Crystal & Symmetry & System & Method & Remark & Ionisation energy [eV] \\
\hline
Pb2SeTe & C2/m & (010) surface, 11.1 Å film & BEEF-vdW & - & 4.75 \\
Pb2TaRuO6 & R-3 & (11-20) surface, 5.6 Å film & DFT-r2SCAN & - & 4.20 \\
orthorhombic Mg$_2$MnSe$_3$ (magnesium manganese selenide) & Imm2, no. 44 & (100) surface, film thickness 8.4 Å & DFT-PBEsol & not the ground state & 5.37 \\
monoclinic SrSn$_2$Te$_3$ (strontium tin telluride) & C2/m, no. 12 & (010) surface, film thickness 13.7 Å & N12 & - & 4.65 \\
orthorhombic YAsSe & Pnma, no. 62 & (010) surface, film thickness 7.7 Å & mTASK & - & 4.81 \\
monoclinic InAlTe$_3$ (indium aluminum telluride) & Cc, no. 9 & (010) surface, film thickness 6.4 Å & N12-SX & - & 5.64 \\
CrAlSe3 & Cmc21 & sheet, 1 layer & r2SCAN+rVV10 & - & 6.08 \\
Ga2Al2P3As & P3m1 & (11-20) surface, 5.8 Å film & r2SCAN+D4 & - & 5.85 \\
cubic Cs2NaAlF6 & Fm-3m & (110) surface, 12.1 Å film & BEEF-vdW & - & 7.21 \\
monoclinic InGaTe$_3$ (indium gallium telluride) & C2, no. 5 & (100) surface, film thickness 12.8 Å & HISS+SOC & - & 5.27 \\
rhombohedral ThOHCl & R$\bar{3}$m, no. 166 & atomically thin sheet, 1L nanosheet & DFT (LDA) & - & 7.98 \\
RbNdO2 & R-3m & (11-20) surface, 3.6 Å film & DFT-r2SCAN & - & 2.50 \\
monoclinic lanthanum sesquiselenide (La$_2$Se$_3$) & P2$_1$/m, no. 11 & (100) surface, film thickness 8.2 Å & DFT (LDA) & - & 5.45 \\
monoclinic In$_2$AgTe$_3$I & Cm, no. 8 & (010) surface, film thickness 6.7 Å & AM05 & - & 4.82 \\
orthorhombic ordered Rb$_{0.5}$K$_{0.5}$Au & Amm2, no. 38 & (110) surface, film thickness 10.0 Å & MGGAC & - & 3.01 \\
BaSn2Te3 & C2/c & (100) surface, 14.0 Å film & DFT-HSE06 & - & 5.64 \\
monoclinic Mg$_3$S$_2$Se & Cc, no. 9 & (010) surface, film thickness 12.2 Å & LAK & - & 6.64 \\
ZrHf$_4$Se$_8$Te$_2$ & - & neutral Zr on the Hf site ($\mathrm{Zr_{Hf}}$) (site 2 of 4) in a sheet, calculated in a cell of 30 atoms & DFT-PBEsol & doubtful: the cell may not be fully relaxed & 5.10 \\
trigonal scandium sesquisulfide (Sc$_2$S$_3$) & P$\bar{3}$m1, no. 164 & atomically thin sheet, 1L nanosheet & r2SCAN+D3(BJ) & - & 7.37 \\
NpSeO5 & - & Sc substituting for Np in a sheet, 1 in 4 & DFT-HSE06 & - & 8.57 \\
trigonal Sn$_3$Sb$_2$Se$_6$ & P$\bar{3}$1m, no. 162 & (10$\bar{1}$1) surface, film thickness 9.3 Å & DFT-PBEsol & - & 4.09 \\
monoclinic CdClI & P2$_1$/m, no. 11 & atomically thin sheet, 3L & DFT (LDA) & - & 6.57 \\
orthorhombic silver indium diselenide & - & (010) surface, film thickness 17.1 Å & PBEsol+D3 & - & 5.47 \\
triclinic VTeSe$_4$ & P$\bar{1}$, no. 2 & atomically thin sheet, 1L nanosheet & DFT (LDA) & - & 5.11 \\